Calculated properties

| compound | symmetry | case | theory | remark | result |
|---|---|---|---|---|---|
| Rb2AgNbS4 | Fddd | F on S's site | r2SCAN+rVV10 with HSE06 band edges | - | (+/0) defect level above the top of the valence band 1.76 eV; (+/0) defect level below the bottom of the conduction band 1.37 eV; (0/-) defect level above the top of the valence band 2.66 eV; (0/-) defect level below the bottom of the conduction band 0.47 eV |
| FMoO4Tb | P21/c, monoclinic | (001) surface plane, terminated by O over F (out of OF), O (out of OF) and Mo, from the bulk band edges | HSE | 4f levels left out | ionization energy 9.8 eV |
| N2OZr2 | P1, triclinic | Co substitutional on Zr, 1a position (0.53, 0.27, 0.33), optimal growth conditions for forming this defect | r2SCAN with HSE06 band edges | - | midgap formation energy 4.34 eV |
| AsGdOZn | P4/nmm, tetragonal | (101) surface plane, terminated by Gd over ZnO, from the bulk band edges | r²SCAN | - | conduction band minimum below the vacuum level 1.8 eV |
| NiAs-type PV | - | (0001) surface plane, terminated by half a plane of P over V | r²SCAN | - | change in distance of the outermost P atoms from the slab midplane on relaxation -0.04 Å |
| B4 OZn | - | Ga–N complex (Ga_Zn–N_O) | HSE | - | binding energy for (Ga_Zn–N_O)[+] from Ga_Zn[+] + N_O[0] (energy released on pairing) 0.15 eV; binding energy for (Ga_Zn–N_O)[0] from Ga_Zn[+] + N_O[-] (energy released on pairing) 0.98 eV |
| c-BN | - | C–O complex (C_B–O_N) | r²SCAN | C_B–O_N(-3) has rearranged away from the named sites; some electrons of C_B–O_N(-3) may be the host's own | metastable (2-/3-) defect level above the top of the valence band 5.06 eV |
| CdCu2S2Se2Sn | Fmm2, orthorhombic | N substitutional on Se | r2SCAN with HSE06 band edges | - | (0/-) defect level above the top of the valence band 0.08 eV; (0/-) defect level below the bottom of the conduction band 0.78 eV |
| Ag2O2Pd | Immm, orthorhombic | neutral O-site vacancy, O-rich | r²SCAN | - | E_form 1.4 eV |
| AlGa2Nb | I-4m2, tetragonal | (101) surface plane, terminated by Ga over Al | r²SCAN | - | WF 4.2 eV |
| SrGa2Si2O8 | P21/c | La on Sr's site, in the growth that favours it most | r2SCAN with HSE06 band edges | further charges may be stable | E_form at the VBM (q = +1) -3.64 eV; E_form at the VBM (q = -1) 7.27 eV |
| BaCu2GeS4 | P3121, trigonal | Co substitutional on Cu | DD-RSH-CAM | further charges may be stable | (+/0) defect level above the top of the valence band 2.52 eV; (+/0) defect level below the bottom of the conduction band 0.55 eV |
| Li7O6Ta | R3, rhombohedral | Li-site vacancy, Wyckoff position 9b at (0.02, 0.73, 0.56), most favourable chemical potential limit for the defect | r2SCAN with HSE06 band edges | further charges may be stable | E_form at the VBM (q = 0) 1.23 eV; E_form at the VBM (q = -1) 2.68 eV |
| Ba3S5Ti | I4/mcm, tetragonal | (110) surface plane, terminated by half a plane of Ba2S2 over Ba, from the bulk band edges | HSE | - | ionization energy 4.9 eV |
| defect chalcopyrite Ga2Se4Zn | - | (102) surface plane, terminated by ZnGa2Se3 over Se, from the bulk band edges | r²SCAN | - | conduction band minimum below the vacuum level 4.2 eV |
| β-CSi | - | C–O complex (C_Si–O_C) | r²SCAN | - | binding energy for (C_Si–O_C)[2+] from C_Si[0] + O_C[2+] (energy released on pairing) 1.56 eV; binding energy for (C_Si–O_C)[+] from C_Si[0] + O_C[+] (energy released on pairing) 2.11 eV |